{"formula": "Sn4As3", "sg": "R-3m", "xc": "PBEsol", "remark": "doubtful", "electronic DOS in a window of about ±0.2 eV centered on the Fermi energy [states/eV per atom]": 0.335}
{"formula": "Ti4NbN5", "sg": "Immm", "case": "(001) surface plane, 22.8 Å thick", "xc": "PW91", "electronic DOS in a window of about ±0.2 eV centered on the Fermi energy [states/eV per atom]": 0.449}
{"formula": "In2AlAsSb2", "sg": "P3m1", "xc": "PBEsol", "electronic DOS in a window of about ±0.2 eV centered on the Fermi energy [states/eV per atom]": 0.045}
{"formula": "ReWS4", "sg": "Pm", "case": "sheet, 1 layer", "xc": "LDA", "electronic DOS in a window of about ±0.2 eV centered on the Fermi energy [states/eV per atom]": 0.491}
{"formula": "hexagonal molybdenum phosphide", "case": "(11-20) surface plane, 11.4 Å thick", "xc": "RPBE", "electronic DOS in a window of about ±0.2 eV centered on the Fermi energy [states/eV per atom]": 0.701}
{"formula": "K", "case": "(110) film, about 11 Å thick, with Mg for the outermost K", "xc": "PBEsol+D3", "electronic DOS in a window of about ±0.2 eV centered on the Fermi energy [states/eV per atom]": 0.907}
{"formula": "SrAg2", "sg": "Imma", "case": "(110) surface plane, 6.2 Å thick", "xc": "AM05", "electronic DOS in a window of about ±0.2 eV centered on the Fermi energy [states/eV per atom]": 0.392}
{"formula": "dhcp cobalt", "case": "(0001) surface plane, 10.1 Å thick", "xc": "PBE", "electronic DOS in a window of about ±0.2 eV centered on the Fermi energy [states/eV per atom]": 0.974, "DOS spin polarization near EF [%]": -68.35, "largest atomic spin magnetic moment [Bohr magnetons]": 1.706}
{"formula": "indium (In)", "sg": "P63/mmc", "xc": "PBE", "electronic DOS in a window of about ±0.2 eV centered on the Fermi energy [states/eV per atom]": 0.487}
{"formula": "rock-salt ScP", "sg": "Fm-3m", "xc": "PW91", "electronic DOS in a window of about ±0.2 eV centered on the Fermi energy [states/eV per atom]": 0.127}
{"formula": "tantalum ditelluride (TaTe2)", "sg": "P63/mmc", "case": "2D slab, 4-layer", "xc": "PBE+D3(BJ)", "electronic DOS in a window of about ±0.2 eV centered on the Fermi energy [states/eV per atom]": 0.654}
{"formula": "WSiC2", "sg": "Pmn21", "case": "(010) surface, 19.9 Å film", "xc": "r²SCAN", "remark": "doubtful: the cells may differ in a second way, such as a distortion that only some of them made, so their differences needn't come from the stated change", "electronic DOS in a window of about ±0.2 eV centered on the Fermi energy [states/eV per atom]": 0.621}
{"formula": "NbWSi4", "sg": "Cmmm", "case": "(100) surface, 9.1 Å film", "xc": "PBEsol", "electronic DOS in a window of about ±0.2 eV centered on the Fermi energy [states/eV per atom]": 0.564}
{"formula": "rock-salt hafnium mononitride", "case": "(001) surface plane, 11.3 Å thick", "xc": "PW91", "electronic DOS in a window of about ±0.2 eV centered on the Fermi energy [states/eV per atom]": 0.323}
{"formula": "MoWSi4", "sg": "Cmmm", "xc": "LDA (VWN)", "remark": "doubtful", "electronic DOS in a window of about ±0.2 eV centered on the Fermi energy [states/eV per atom]": 0.086}
{"formula": "alpha′-CoFe", "case": "(110) surface plane, 10.0 Å thick", "xc": "PBE", "electronic DOS in a window of about ±0.2 eV centered on the Fermi energy [states/eV per atom]": 0.631, "DOS spin polarization near EF [%]": -51.82, "largest atomic spin magnetic moment [Bohr magnetons]": 2.893}